Calculated properties

Q: What does WC give for Lu3PdNi2 (space group P4/mmm) (+1% biaxial strain in the (100) plane)?
A: The density of states within about 0.2 eV of the Fermi level is 0.625 states/eV per atom.

Q: What does PET-OMAD-S (machine-learned potential) give for PbSi4 (space group Imm2)?
A: The formation energy is 0.2 eV per atom.

Task: estimate the MACE-MPA-0 (machine-learned potential) result for LiZrPdGa (space group P4̄3m).
Answer: volume 16 Å³ per atom

Q: What does PBEsol give for Ca₃CoO₆ (space group Fm3̄m)?
A: The formation energy is -2.0 eV per atom.

Q: What does PET-OMat-S (machine-learned potential) give for PbSn₄S₅ (space group C2/m)?
A: The volume is 25 Å³ per atom.

Q: What does PBEsol give for Pb₄GaTaO₈ (space group Cmmm) (on the lattice of Ba4GaTaO8)?
A: The electron effective mass is 0.39 electron masses.

Q: What does HSE03+SOC give for Hf₄Ni₃Zn (space group P4/mmm)?
A: The density of states within about 0.2 eV of the Fermi level is 0.575 states/eV per atom.

Task: estimate the r2SCAN result for an isolated sheet of Ge₂Bi₂Se₅ (+0.5% biaxial strain in its plane).
Answer: hole mass (harmonic mean over directions) 1.034 m_e, energy relative to the unstrained cell 0.291 meV/atom and mean in-plane stress, positive in tension 0.769 N/m

Q: What does PBEsol give for BaSmPt4 (space group F-43m)?
A: The volume is 20 Å³ per atom.

Q: What does r²SCAN+SOC give for yttrium monocarbide (space group F4̄3m)?
A: The density of states within about 0.2 eV of the Fermi level is 1.037 states/eV per atom, the mean Fermi velocity is 3.525 10⁵ m/s and the energy relative to the Cmcm structure is 430.5 meV/atom.

Task: estimate the optB86b-vdW result for MnPdN₂ (space group I4̄2d).
Answer: calculated band gap 0.0 eV

Q: What does LDA give for In₅GaN₅As (space group Cm) (+2% biaxial strain in the (001) plane)?
A: The density of states within about 0.4 eV of the Fermi level is 0.067 states/eV per atom.

Q: What does LDA give for Zr₂FeIr₂CoGa₂ (space group P4̄m2)?
A: The magnetic moment is 0.1 μB per atom.

Task: estimate the PBEsol result for CoIr₂Al₄ (space group C2/m).
Answer: formation energy -0.4 eV per atom

Task: estimate the r2SCAN result for Zn3SeTe2 (space group C222).
Answer: calculated band gap 0.8 eV

Q: What does r2SCAN give for NaLiZnSe₂ (space group P3m1)?
A: The electron effective mass is 0.17 electron masses.

Task: estimate the PBEsol result for CaTlO₆I (space group P312) (on the lattice of BaTlO6I).
Answer: elastic constant C11 63.47 GPa, elastic constant C12 110.0 GPa, elastic constant C13 0.94 GPa, elastic constant C33 46.63 GPa and elastic constant C44 1.92 GPa

Task: estimate the SevenNet-l3i5 (machine-learned potential) result for La₂MnIr₄As₃ (space group P4̄m2) (remark: not the ground state).
Answer: lowest optical phonon at the zone centre (negative if imaginary) 46.64 cm⁻¹

Task: estimate the optB86b-vdW result for Mn₄CoPtNi₄ (space group P4/m) (+2% biaxial strain in the (001) plane) (remark: not the ground state).
Answer: magnetic moment 1.6 μB per atom

Task: estimate the PBEsol result for TiW₂ (space group P6₃/mmc).
Answer: volume 17 Å³ per atom

Q: What does r2SCAN give for Ni2Au3CuSn6 (space group P-31m) (+1% biaxial strain in the (0001) plane)?
A: The strain normal to the (0001) plane is -0.835 %.

Q: What does HSE06 give for Pd₄In₂SnSb (space group Pm)?
A: The calculated band gap is 0.0 eV.

Experimentally, unstrained WO3 (P21/c) has a smallest direct gap of 3.5 eV (direct optical gap, photoelectrochemical).
Task: estimate the r2SCAN result for tungsten trioxide (space group P4̄2₁m) (+3% shear strain between [110] and [001]).
Answer: calculated smallest direct gap 1.542 eV

Task: estimate the SevenNet-0 (machine-learned potential) result for ZrFe₂Ge (space group Fm3̄m) (remark: without LO-TO splitting).
Answer: highest zone-center phonon 194 cm⁻¹

Q: What does PET-MAD-S 1.6 (machine-learned potential) give for CuGa₂PS₂ (space group I4̄m2)?
A: The volume is 19 Å³ per atom.

Task: estimate the PET-OMAD-S+D3(BJ) (machine-learned potential) result for ordered InSe₀.₅S₀.₅ (space group P2₁/m) (remark: without LO-TO splitting).
Answer: highest zone-center phonon 291 cm⁻¹

Task: estimate the r²SCAN+rVV10 result for Ti₂Ta₂AgCu₅ (space group P4mm).
Answer: magnetic moment 0.1 μB per atom

Q: What does r²SCAN+rVV10 give for CuScSeTe (space group R3m) (on the lattice of CuGaSeTe)?
A: The density of states within about 0.2 eV of the Fermi level is 0.288 states/eV per atom.

Q: What does PBEsol give for Y₂ScAlO₆ (space group R3̄)?
A: The calculated band gap is 4.4 eV.

Task: estimate the r²SCAN+rVV10 result for Ge8Bi2AsP3 (space group Pm) (on the lattice of Sn8Bi2AsP3).
Answer: calculated band gap 0.0 eV

Q: What does HSE06 give for SnZn3S2Se2 (space group Cmm2)?
A: The calculated smallest direct gap is 2.264 eV and the hole mass (harmonic mean over directions) is 0.636 m_e.

Q: What does TPSS give for C10H8Br2F2N2Pd (space group P-1) (at 0.5 GPa)?
A: The calculated smallest direct gap is 2.214 eV.